Within revTPSS, zirconium replacing strontium (Zr_Sr) in cubic SrTiO3 (12.5% Zr doping) (remark: doubtful: the moment doesn't fit the electron count, so bands are partly filled on this k-mesh) is found to have a net spin moment of the cell of 0.667 μB and a largest spin moment on one atom of 0.346 μB.
Within BEEF-vdW, a (110) film of NbNi2Sn (about 11 Å thick) is found to have a density of states within about 0.2 eV of the Fermi level of 0.579 states/eV per atom.
Within HISS+SOC, the (010) ordered CdS0.5Te0.5 surface in Pmc2_1 (15.0 Å thin film) is found to have a calculated smallest direct gap of 1.765 eV.
Within r2SCAN+D3(BJ)-ATM, the (100) surface of Ca2MgSe3 in Immm (6.1 Å film) is found to have an ionization energy of 4.24 eV.
Within DFT-HSE06, a neutral vacancy on the rhodium sublattice (V_Rh) (site 3 of 4) in Ti2Rh9Zn in P4/mmm (relative to the pure elements, supercell of 48 atoms) (remark: doubtful: it includes the strain energy of another functional's geometry) is found to have a formation energy of 2.67 eV.
Within DFT-PBEsol, Na2Li2MgZnTe4 in Cm is found to have an electron effective mass of 0.16 electron masses.
Within DFT-HSE06, a neutral vacancy on the oxygen sublattice (V_O) (site 1 of 2) in CaBi2O6 in P4_2/mnm (relative to the pure elements, supercell of 36 atoms) (remark: doubtful: it includes the strain energy of another functional's geometry) is found to have a formation energy of 1.05 eV.
VPd2Cu in P4/mmm was studied in DFT-r2SCAN, where its calculated band gap equals 0.00 eV.